[binary-encounter-Bethe (BEB) theory on Hartree-Fock orbitals with an ωB97M-V threshold] gaseous SnMe3(dmae), name: (2-dimethylaminoethoxo)trimethyltin (remark: not checked against measurements): σ_max (total electron-impact ionization) = 26.5 Å², electron impact energy at maximum σ_ion = 76 eV
[DFT-r2SCAN] an extra Mo atom in amorphous Ta36Si14N50, relaxed from the largest voids, mean over sites (remark: not checked against measurements; a learned potential made the glass; the glass settled further at some sites): E_sol vs. bulk Mo = 0.71 eV
[CCSD(T)//PBE0-D3(BJ)] the gas-phase reaction InMe2(SH) → InMe2 + SH (remark: not checked against measurements): reaction enthalpy for bond cleavage at 298 K = 332.1 kJ/mol
[ωB97M(2) with measured sublimation enthalpies] reaction Ru(dmbd)(CO)3(g) + 3 H2(g) → Ru(s) + 2 C2H4(g) + 3 CO(g) + 2 CH4(g), dmbd: 2,3-dimethylbutadiene (remark: the same calculation in ωB97M-V missed its lab check): ΔH(298 K) of reaction = 1.33 eV
[r2SCAN-D4//ωB97X-D3(BJ)] gas-phase ion-pair formation e⁻ + i-C3F7CN → i-C3F7⁺ + CN⁻ + e⁻, parent molecule: heptafluoroisobutyronitrile (remark: not checked against measurements): Eth (thermochemical, 0 K) = 10.70 eV
[LAK on r2SCAN geometries] a-InGaZnO (In:Ga:Zn = 2:1:2), O atom (bonded to 1 In, 1 Ga and 2 Zn; 2.79 Å from the defect) at an O vacancy holding one H (charge +1; as H on metal; the missing O was bonded to 1 In, 1 Ga and 1 Zn; nearest metals Ga at 1.8 Å, Zn at 1.9 Å, In at 2.2 Å, In at 3.5 Å and Ga at 3.5 Å) (remark: such values missed their lab check; a learned potential made the glass): ¹⁷O QCC (C_Q) = 3.19 MHz
[r2SCAN ΔSCF on HSE06 geometries] amorphous HfO₂/amorphous Al₂O₃ heterostructure, Hf atom (bonded to 5 O at 1.91 to 2.13 Å; 2.5 Å from the defect's centre; 0.5 Å into the amorphous HfO2 from the interface) at an O vacancy (charge +2; 1.9 Å into the amorphous Al2O3 from the interface) in a stack (remark: atoms' shifts narrowly missed their lab check; one small model of the interface; includes a wider rearrangement of the stack; the frozen core made Hf's shifts 21% too large in test molecules): change in the same atom's Hf 4f binding energy on introducing the defect = 0.38 eV
[ωB97M-V/SMD//B3LYP-D4] aqueous cleavage of the B-N bond of B(NH2)(OH)-NHB(NH2)2 (a cluster model of boron nitride) by OH⁻, 3 further explicit waters, etchant at 1 mol/L, associative path (remark: this method missed its lab check): electronic energy of the pre-reaction complex with respect to the separated reactants = -48.2 kJ/mol, relative electronic energy of TS1 (B–O bond forming, separated reactants = 0) = 6.8 kJ/mol, ΔE_elec of the first intermediate (adduct) vs. separated reactants = -37.3 kJ/mol, second-step (H transfer) transition-state electronic energy relative to the reactants at infinite separation = -12.1 kJ/mol, INT2 (adduct) electronic energy relative to infinitely separated reactants = -27.7 kJ/mol, ΔE(TS3, B–N cleavage) relative to isolated reactants = -13.1 kJ/mol
[scalar-relativistic LDA] K–Ti pair (neutral atoms, isolated), lowest electronic state found, relative to the separate atoms (remark: not checked against measurements): E_int at R = 1.8 Å = 2.423 eV, E_int at R = 2 Å = 0.690 eV, E_int at R = 2.2 Å = -0.059 eV, E_int at R = 2.4 Å = -0.487 eV, E_int at R = 2.6 Å = -0.783 eV, E_int at R = 2.8 Å = -0.967 eV
[r2SCAN+rVV10] monoclinic (P21/c) ZrO2 with Gd on 12.5% of the cation sites, Ti on 6.25% of the cation sites and compensating vacancies on 3.12% of the O sites, stress-free, one quasi-random Zr26Gd4Ti2O62 cell: Gd effective coordination number = 6.4, average first-shell bond length of Gd = 2.289 Å, Zr effective coordination number = 6.5, average first-shell bond length of Zr = 2.139 Å, Ti effective coordination number = 5.2, average first-shell bond length of Ti = 1.954 Å
[optB88-vdW//rev-vdW-DF2] the reaction PF2* → PF* + F* on Ru/Si-terminated CsCl-type RuSi(110) (remark: the same calculation in rev-vdW-DF2 missed its lab check): transition-state energy relative to the adsorbed reactant = 0.77 eV
[HSE06 on r2SCAN geometries] amorphous InGaZnO4 of low density (5.24 g/cm³), O atom (neighbours Zn at 1.82 Å (which has 3 O), Ga at 1.88 Å (4 O), Zn at 1.90 Å (4 O); 2.99 Å from the defect) at an O vacancy (charge 0; the missing O was bonded to 2 Ga and 1 Zn; nearest metals Ga at 1.6 Å, Ga at 1.7 Å, Zn at 2.6 Å, Ga at 3.3 Å and Zn at 3.5 Å) (remark: such values missed their lab check; a learned potential made the glass): ¹⁷O QCC (C_Q) = 5.69 MHz, quadrupole asymmetry parameter η = 0.34